the gas-phase dissociative ionization e⁻ + WCl5(SMe) → WCl4(SMe)⁺ + Cl + 2 e⁻ by PBE0-D3(BJ)//ωB97X-D3(BJ) (remark: not checked against measurements) => thermochemical threshold energy at 0 K 10.07 eV
gaseous Rh(CO)(NO)⁺, doublet, cation of: carbonyl(nitrosyl)rhodium by ωB97X-D3(BJ) => Rh-C distance 1.988 Å, Rh-N distance 1.865 Å, C-Rh-N angle 115 degrees
reaction SbCl<sub>3</sub>(NH<sub>3</sub>)(g) → SbCl<sub>3</sub>(g) + NH<sub>3</sub>(g) by B2GP-PLYP-D3(BJ)//ωB97X-D3(BJ) (remark: not checked against measurements) => bond dissociation energy at 0 K 0.41 eV
an adatom of Al on free-standing monolayer InSe by dielectric-dependent range-separated hybrid r²SCAN (remark: a charge is only barely stable) => most stable charge with Fermi level in mid gap 1 e, highest stable charge 2 e, lowest stable charge -1 e
gaseous MoCp(CO)(NO)⁺, doublet, cation of: carbonyl(cyclopentadienyl)(nitrosyl)molybdenum by ωB97X-D3(BJ) => zero-point energy 2.777 eV
hydrolysis of Si(CH<sub>3</sub>)(NH<sub>2</sub>)<sub>2</sub>–NHSiH<sub>3</sub> (a cluster mimicking SiCN) at the Si–N bond promoted by H<sub>3</sub>PO<sub>4</sub>(aq), 3 extra explicit H2O, [etchant] = 1 M, associative pathway by r²SCAN-D4/SMD//B3LYP-D4 (remark: this method missed its lab check) => Gibbs energy of the third intermediate relative to the separated reactants (adduct, 25 °C) -35.0 kJ/mol, Gibbs energy of the fourth transition state relative to the separated reactants (Si-N breaks, 25 °C) -23.2 kJ/mol, Gibbs energy of the product complex relative to the separated reactants (25 °C) -86.4 kJ/mol
SiCl<sub>4</sub>(s), hypothetical molecular crystal built by substitution into the Ge analogue's structure, P21/c, 4 f.u. per primitive cell by rev-vdW-DF2 (remark: this method missed its lab check on differences between like compounds; probably too high, as the crystal has no thermal expansion or disorder) => sublimation entropy at 298 K and 1 bar 151 J/(mol K)
Al–Ar pair (neutral atoms, isolated), lowest-energy electronic solution found, interaction potential in units of the bare nucleus–nucleus Coulomb energy by scalar-relativistic r²SCAN (remark: not checked against measurements) => screening function (2.6 Å apart) 0.000233, screening function (2.8 Å apart) 0.000127, screening function (3 Å apart) 6.08e-05, screening function (3.25 Å apart) 1.47e-05
Si0.5Ge0.5(100), with OH on each dimer's Si and H on its Ge, on alternate sides of the row, etch step (*Ge)2(*GeH)Si(OH) + HF(g) + HF(g) → (*Ge)2(*GeH)SiF + HF(g) + H2O(g) (HF replacing OH, with a second HF as the proton's relay), at the Si that starts bonded to O at 1.66, Ge at 2.39, Ge at 2.39 and Ge at 2.46 Å, whose 1.66 Å bond breaks, 1.22 nm² cell by r²SCAN+rVV10 (remark: one random arrangement of the alloy) => change in the cell's outward dipole (at the transition state, from the surface before the step) -0.15 e Å, Hirshfeld charge of the reacting Si atom (at the transition state) 0.19 e, Hirshfeld charge of the reacting O atom (at the transition state) -0.15 e, change in the cell's outward dipole (after the step, with any gaseous product gone, from the surface before the step) -0.15 e Å
tetragonal HfO<sub>2</sub> (P42/nmc), +3% biaxial strain relative to the polar phase's (011) plane, lowest-energy orientation for this phase by LDA (remark: the same calculation in r2SCAN+rVV10 missed its lab check; the tetragonal cell is distorted, and is tetragonal only on average) => mean static permittivity (at fixed strain) 24.6, static permittivity normal to the film (at fixed strain, with its fourfold axis in the film's plane) 29.7, lowest principal static permittivity (at fixed strain) 19.0, middle principal static permittivity (at fixed strain) 24.9, highest principal static permittivity (at fixed strain) 29.7
uncovered (111) face of copper, P atom (in Cl2OP; bonded to O and 2 Cl, and to Cu of the surface) of reacted POCl3 (split into Cl2OP (on Cu) and Cl (on Cu)), surface concentration Γ = 1.14 nm⁻² by r²SCAN ΔSCF on r²SCAN+rVV10 geometries (remark: its lab check passed, but had no case like this; other products may be lower) => core-level P 2p3/2 binding energy (from the Fermi level, calibrated to one measured line) 131.85 eV
Si(NHSiH<sub>3</sub>)<sub>2</sub>(NH<sub>2</sub>)-NH<sub>2</sub> + H2O reaction in aqueous solution (Si–N cleavage, silicon nitride cluster model), associative route in pure H₂O, 3 explicit waters in addition to the reactants by LC-ωPBE-D3(BJ)/SMD//B3LYP-D4 (remark: this method missed its lab check; ωB97M-V's Si-N barriers are far below those from measured etch rates) => Gibbs energy barrier at 25 °C (largest rise from the reactants or any minimum reached first) 76.8 kJ/mol, log10 of the Eyring rate per bond in s⁻¹ (25 °C, in pure water) -0.7
beta-Si<sub>3</sub>N<sub>4</sub> in No. 176, substitutional Ag on the Si site, charge -3, atom: N with 2 Si at 1.62 Å and 1 Ag at 2.24 Å, 2.2 Å from the defect by HSE06 ΔSCF on r²SCAN geometries (remark: such values missed their lab check) => core-level N 1s binding-energy shift (relative to the same site in the perfect crystal) -3.63 eV, core-level N 1s binding-energy shift (relative to the mean over N's sites in the perfect crystal) -3.93 eV
ε-Cu<sub>3</sub>Sn in No. 59, (100) top surface, in-plane current perpendicular to [001], single crystal, fully diffuse surfaces, setting with a < b by r²SCAN + a Boltzmann size-effect model (remark: not checked against measurements; its bulk resistivity comes from a calculation that missed its lab check) => thin-film resistivity at 295 K (5 nm thick) 12.8 μΩ cm, thin-film resistivity at 295 K (10 nm thick) 9.85 μΩ cm, thin-film resistivity at 295 K (20 nm thick) 8.14 μΩ cm
Σ17(530)[001] symmetric tilt grain boundary of fcc aluminum by PBEsol (remark: the same calculation in r2SCAN missed its lab check) => grain boundary energy 0.533 J/m²
an isolated pair of neutral Cd and Xe atoms, lowest electronic state found, the interaction energy over the bare nuclei's repulsion by scalar-relativistic r²SCAN (remark: not checked against measurements) => screening function (0.8 Å apart) 0.0158, screening function (0.9 Å apart) 0.0114, screening function (1 Å apart) 0.00805, screening function (1.1 Å apart) 0.00569, screening function (1.2 Å apart) 0.00407, screening function (1.3 Å apart) 0.00295